Simulation summary

We ran AM05 on Sb substituting for Si in HfWSi in Pnma (1 in 8) and found that its density of states within about 0.4 eV of the Fermi level is 0.452 states/eV per atom.

When a (11-20)-oriented surface of KClF6 in R-3 (11.2 Å film) is calculated with DFT-r2SCAN, the mean distance to the nearest neighbour is 1.916 Å, the distance between the film's outermost nuclei is 10.29 Å and the shortest distance between two atoms is 1.740 Å.

When a (110)-oriented surface of Ni2AuCu in P4mm (7.7 Å film) is calculated with DFT-r2SCAN, the net magnetic moment is 0.33 μB per atom.

We ran r²SCAN+SOC on the (10-10) surface of BaCu2Al in P63/mmc (3.7 Å film) (remark: doubtful) and found that its density of states within about 0.2 eV of the Fermi level is 0.793 states/eV per atom.

We ran DFT-PBEsol on a (110)-oriented surface of Ti3MnPd4 in P4/mmm (4.4 Å film) (remark: doubtful) and found that its work function is 4.32 eV.

We ran SevenNet-l3i5 (machine-learned potential) on YRhPdZn in F-43m and found that its formation energy is -0.68 eV per atom.

When a (0001)-oriented surface of SnNi2Se3 in P-3m1 (10.1 Å film) is calculated with DFT-PBEsol, the surface energy is 0.32 J/m².

We ran DFT-r2SCAN on TaNbRh6Co6Al2 in Imm2 and found that its density is 10.51 g/cm³, its mean distance to the nearest neighbour is 2.555 Å, its lattice constant a is 5.326 Å, its lattice constant b is 8.400 Å, its lattice constant c is 9.176 Å and its mean distance from Ta to its 12 nearest neighbours is 2.643 Å.

We ran r²SCAN+rVV10 on Cl_{S} in FeSeS in P2_1/c (1 in 8) and found that its theoretical widest gap near the Fermi level is 0.506 eV and its theoretical gap between filled and empty levels is 0.000 eV.

We ran MACE-MPA-0+D3(BJ) (machine-learned potential) on neutral V_{In} (site 2 of 4) in In4Al3P6As in R3m (42-atom cell, from the pure elements) and found that its formation energy is 2.97 eV.

When neutral V_{Se} (site 4 of 4) in Sn2PtS2Se4 in P3m1 (36-atom cell) is calculated with N12-SX, the theoretical widest gap near the Fermi level is 0.609 eV and the theoretical gap between filled and empty levels is 0.609 eV.

When Cu9SbAs2S12 in I-42m is calculated with DFT-PBEsol (remark: doubtful: it relaxed to a cell whose proportions differ from the given one's by over 8%), the density of states within about 0.4 eV of the Fermi level is 0.295 states/eV per atom.

We ran HISS on Cr substituting for Pt in PtCu3 in Pm-3m (1 in 8) and found that its density of states within about 0.4 eV of the Fermi level is 0.208 states/eV per atom, its spin polarisation near the Fermi level is -4.85 %, its net spin moment of the cell is 4.994 μB and its largest spin moment on one atom is 4.089 μB.

When neutral Nb_{Zr} in ZrTi3NbN5 in R3m (40-atom cell) is calculated with DFT-HSE06 (remark: doubtful: the cells may differ in a second way, such as a distortion that only some of them made, so their differences needn't come from the stated change), the density of states within about 0.4 eV of the Fermi level is 0.318 states/eV per atom.

When a (10-11)-oriented surface of Ir2Cu3 in R-3m (9.2 Å film) is calculated with DFT-PBEsol, the work function is 5.01 eV.

When MgZn5STe2Se3 in Pm is calculated with DFT-HSE06, the volume is 24.9 Å³ per atom.

When Mo substituting for W in TaWS2Se2 in P3m1 (1 in 4) is calculated with MS0 (remark: doubtful: it includes the strain energy of another functional's geometry), the substitution energy is -0.35 eV.

When a film with its surfaces parallel to the (110) planes of MoRu2Al (about 8 Å thick, with Co for the outermost Ru) is calculated with DFT-r2SCAN (remark: doubtful), the work function is 4.66 eV.

We ran optB88-vdW on Lu_{Nb} in L12 NbRu3 (1 in 8) and found that its density of states within about 0.4 eV of the Fermi level is 1.163 states/eV per atom.

When Sc5MnCu4 in P4/mmm is calculated with MACE-MPA-0 (machine-learned potential), the volume is 17.4 Å³ per atom.

When Hf2SeSTe2 in C2/m is calculated with r²SCAN+D3(BJ), the density is 7.301 g/cm³, the mean distance to the nearest neighbour is 2.681 Å, the lattice constant a is 13.17 Å, the lattice constant b is 7.610 Å, the lattice constant c is 8.946 Å and the β of the conventional cell is 132.8 °.

We ran DFT-r2SCAN on VCr5Mo in P2_1/m and found that its volume is 12.2 Å³ per atom.

We ran DFT-HSE06 on Sr_{Rb} (site 2 of 2) in Rb2ThSnS4 in P2/m (1 in 8) and found that its theoretical gap between filled and empty levels is 0.000 eV.

When a (010)-oriented surface of LaScC in Pmmn (9.2 Å film) is calculated with DFT-PBEsol, the density of states within about 0.2 eV of the Fermi level is 1.008 states/eV per atom.